DFT results

We ran GGA-PBEsol on CaGe2Sn3O6 (space group #8) (remark: doubtful: the cell and its end members may not have kept one structure) and found that its ΔH_mix relative to CaSnO2 (P4mm) and GeSnO2 (P4mm) is -19.00 meV atom⁻¹.
When ordered CaGe0.5Sn1.5O3 (space group #8) is calculated with GGA-PBEsol (remark: doubtful: the cell and its end members may not have kept one structure), the ΔH_mix relative to CaSnO2 (P4mm) and GeSnO2 (P4mm) is -23.20 meV atom⁻¹.